Simulation summary

FeTi6N4 in Cmcm, orthorhombic was studied in r2SCAN meta-GGA, where its unscreened plasma energy of the conduction electrons equals 3.22 eV, its minimum unscreened plasma energy over polarizations equals 2.68 eV, its lowest plasmon energy equals 12.19 eV, its Q_LSP (−ε′/ε″) at 633 nm equals 0.06, its total solar absorptance of an opaque surface equals 42 % and its visible transmittance T_vis at a film thickness of 10 nm equals 24 %.
Within r²SCAN+rVV10, SrZn2Bi2 in Fmmm, orthorhombic is found to have an unscreened plasma energy of the conduction electrons of 6.02 eV, a minimum unscreened plasma energy over polarizations of 1.45 eV, a lowest plasmon energy of 11.79 eV, a total solar absorptance of an opaque surface of 39 %, a visible transmittance T_vis at a film thickness of 10 nm of 22 % and an energy width ΔE of the hyperbolic window of 1.13 eV.
Within r2SCAN meta-GGA, AuInGa2 in P2_1/m, monoclinic is found to have an unscreened plasma energy of the conduction electrons of 7.03 eV, a minimum unscreened plasma energy over polarizations of 5.87 eV, a lowest plasmon energy of 12.56 eV, a Q_LSP (−ε′/ε″) at 633 nm of 0.76, a total solar absorptance of an opaque surface of 22 % and a visible transmittance T_vis at a film thickness of 10 nm of 11 %.
InSn2S3 in Immm, orthorhombic was studied in r2SCAN meta-GGA, where its unscreened plasma energy of the conduction electrons equals 3.26 eV, its minimum unscreened plasma energy over polarizations equals 2.97 eV, its lowest plasmon energy equals 15.51 eV, its onset of interband transitions equals 0.67 eV, its total solar absorptance of an opaque surface equals 53 % and its visible transmittance T_vis at a film thickness of 10 nm equals 23 %.
ScZnAl2 in P4/mmm, tetragonal was studied in r2SCAN meta-GGA, where its unscreened plasma energy of the conduction electrons equals 5.61 eV, its minimum unscreened plasma energy over polarizations equals 5.51 eV, its lowest plasmon energy equals 15.08 eV, its total solar absorptance of an opaque surface equals 41 %, its visible transmittance T_vis at a film thickness of 10 nm equals 15 % and its energy width ΔE of the hyperbolic window equals 0.00 eV.
Nb3Mo2 in I4/mmm, tetragonal was studied in r2SCAN meta-GGA, where its unscreened plasma energy of the conduction electrons equals 7.44 eV, its minimum unscreened plasma energy over polarizations equals 6.61 eV, its lowest plasmon energy equals 11.03 eV, its Q_LSP (−ε′/ε″) at 633 nm equals 0.12, its total solar absorptance of an opaque surface equals 32 % and its visible transmittance T_vis at a film thickness of 10 nm equals 16 %.
Within r2SCAN meta-GGA, thiospinel CuRh2S4 is found to have an unscreened plasma energy of the conduction electrons of 1.88 eV, a total solar absorptance of an opaque surface of 60 %, a visible transmittance T_vis at a film thickness of 10 nm of 30 % and a mean ε2 over 800–2500 nm (interband only, no Drude term) of 8.0.
SrZrTiIr2 in I-4m2, tetragonal was studied in r2SCAN meta-GGA, where its unscreened plasma energy of the conduction electrons equals 3.12 eV, its minimum unscreened plasma energy over polarizations equals 2.92 eV, its lowest plasmon energy equals 10.22 eV, its total solar absorptance of an opaque surface equals 52 %, its visible transmittance T_vis at a film thickness of 10 nm equals 29 % and its energy width ΔE of the hyperbolic window equals 0.00 eV.
YbGa2H2 in P-3m1, trigonal was studied in r2SCAN meta-GGA, where its unscreened plasma energy of the conduction electrons equals 2.12 eV, its minimum unscreened plasma energy over polarizations equals 1.97 eV, its lowest plasmon energy equals 14.46 eV, its total solar absorptance of an opaque surface equals 56 %, its visible transmittance T_vis at a film thickness of 10 nm equals 28 % and its energy width ΔE of the hyperbolic window equals 0.00 eV.
TiPd9Al2 in P4/mmm, tetragonal was studied in r2SCAN meta-GGA, where its unscreened plasma energy of the conduction electrons equals 3.59 eV, its minimum unscreened plasma energy over polarizations equals 3.01 eV, its Q_LSP (−ε′/ε″) at 633 nm equals 0.04, its total solar absorptance of an opaque surface equals 37 %, its visible transmittance T_vis at a film thickness of 10 nm equals 13 % and its energy width ΔE of the hyperbolic window equals 0.00 eV.
Within r2SCAN meta-GGA, HfIrGe in P-62m, hexagonal is found to have an unscreened plasma energy of the conduction electrons of 3.05 eV, a minimum unscreened plasma energy over polarizations of 0.73 eV, a lowest plasmon energy of 18.36 eV, an onset of interband transitions of 0.61 eV, a total solar absorptance of an opaque surface of 51 % and a visible transmittance T_vis at a film thickness of 10 nm of 25 %.
Ti2PS2 in R-3m, rhombohedral was studied in r²SCAN+rVV10, where its unscreened plasma energy of the conduction electrons equals 3.31 eV, its minimum unscreened plasma energy over polarizations equals 1.47 eV, its lowest plasmon energy equals 7.20 eV, its total solar absorptance of an opaque surface equals 56 %, its visible transmittance T_vis at a film thickness of 10 nm equals 41 % and its energy width ΔE of the hyperbolic window equals 0.13 eV.
Within r2SCAN meta-GGA, Pt2NiAl in I4/mmm is found to have an unscreened plasma energy of the conduction electrons of 5.59 eV, a lowest plasmon energy of 18.48 eV, a Q_LSP (−ε′/ε″) at 633 nm of 0.04, a total solar absorptance of an opaque surface of 39 %, a visible transmittance T_vis at a film thickness of 10 nm of 19 % and a mean ε2 over 800–2500 nm (interband only, no Drude term) of 27.
FeCoGaAl in Pmmm, orthorhombic was studied in r2SCAN meta-GGA, where its unscreened plasma energy of the conduction electrons equals 4.21 eV, its minimum unscreened plasma energy over polarizations equals 3.95 eV, its lowest plasmon energy equals 18.97 eV, its total solar absorptance of an opaque surface equals 48 %, its visible transmittance T_vis at a film thickness of 10 nm equals 31 % and its energy width ΔE of the hyperbolic window equals 0.00 eV.
Y6Rh2Te3S in C2/m was studied in r²SCAN+rVV10, where its unscreened plasma energy of the conduction electrons equals 2.39 eV, its minimum unscreened plasma energy over polarizations equals 2.19 eV, its lowest plasmon energy equals 14.98 eV, its total solar absorptance of an opaque surface equals 60 %, its visible transmittance T_vis at a film thickness of 10 nm equals 42 % and its energy width ΔE of the hyperbolic window equals 0.00 eV.
Ni2IrSi in Fmmm, orthorhombic was studied in r2SCAN meta-GGA, where its unscreened plasma energy of the conduction electrons equals 2.91 eV, its minimum unscreened plasma energy over polarizations equals 2.64 eV, its lowest plasmon energy equals 20.71 eV, its total solar absorptance of an opaque surface equals 40 %, its visible transmittance T_vis at a film thickness of 10 nm equals 17 % and its energy width ΔE of the hyperbolic window equals 0.00 eV.
Within r2SCAN meta-GGA, Ca6Au5Ge in Cmmm, orthorhombic is found to have an unscreened plasma energy of the conduction electrons of 4.35 eV, a minimum unscreened plasma energy over polarizations of 4.23 eV, a lowest plasmon energy of 10.89 eV, a Q_LSP (−ε′/ε″) at 633 nm of 1.5, a total solar absorptance of an opaque surface of 31 % and a visible transmittance T_vis at a film thickness of 10 nm of 53 %.
NbAuGaAl in Pmmm, orthorhombic was studied in r2SCAN meta-GGA, where its unscreened plasma energy of the conduction electrons equals 4.60 eV, its minimum unscreened plasma energy over polarizations equals 4.41 eV, its lowest plasmon energy equals 17.04 eV, its total solar absorptance of an opaque surface equals 51 %, its visible transmittance T_vis at a film thickness of 10 nm equals 25 % and its energy width ΔE of the hyperbolic window equals 0.00 eV.
PdPt5B3 in C2/m was studied in r2SCAN meta-GGA, where its unscreened plasma energy of the conduction electrons equals 4.99 eV, its minimum unscreened plasma energy over polarizations equals 3.30 eV, its lowest plasmon energy equals 20.22 eV, its total solar absorptance of an opaque surface equals 48 %, its visible transmittance T_vis at a film thickness of 10 nm equals 29 % and its energy width ΔE of the hyperbolic window equals 0.00 eV.
Ta2Cr3Si in R-3m, rhombohedral was studied in r2SCAN meta-GGA, where its unscreened plasma energy of the conduction electrons equals 3.10 eV, its lowest plasmon energy equals 21.86 eV, its total solar absorptance of an opaque surface equals 39 %, its visible transmittance T_vis at a film thickness of 10 nm equals 15 %, its energy width ΔE of the hyperbolic window equals 0.00 eV and its mean ε2 over 800–2500 nm (interband only, no Drude term) equals 50.
ErAu3 in Pmmn, orthorhombic was studied in r2SCAN meta-GGA, where its unscreened plasma energy of the conduction electrons equals 5.06 eV, its minimum unscreened plasma energy over polarizations equals 4.55 eV, its lowest plasmon energy equals 12.54 eV, its Q_LSP (−ε′/ε″) at 633 nm equals 0.57, its total solar absorptance of an opaque surface equals 35 % and its visible transmittance T_vis at a film thickness of 10 nm equals 33 %.
CuPdPtSe4 in Imma, orthorhombic was studied in r2SCAN meta-GGA, where its unscreened plasma energy of the conduction electrons equals 2.85 eV, its minimum unscreened plasma energy over polarizations equals 2.74 eV, its lowest plasmon energy equals 19.14 eV, its total solar absorptance of an opaque surface equals 51 %, its visible transmittance T_vis at a film thickness of 10 nm equals 24 % and its energy width ΔE of the hyperbolic window equals 0.00 eV.
TiCo6Al in P4/mmm was studied in r2SCAN meta-GGA, where its unscreened plasma energy of the conduction electrons equals 3.72 eV, its minimum unscreened plasma energy over polarizations equals 3.16 eV, its lowest plasmon energy equals 14.26 eV, its Q_LSP (−ε′/ε″) at 633 nm equals 0.23, its total solar absorptance of an opaque surface equals 37 % and its visible transmittance T_vis at a film thickness of 10 nm equals 17 %.
Within r2SCAN meta-GGA, CaYCu10 in Pmmm, orthorhombic is found to have an unscreened plasma energy of the conduction electrons of 5.60 eV, a minimum unscreened plasma energy over polarizations of 4.20 eV, a lowest plasmon energy of 7.78 eV, a Q_LSP (−ε′/ε″) at 633 nm of 1.0, a total solar absorptance of an opaque surface of 27 % and a visible transmittance T_vis at a film thickness of 10 nm of 40 %.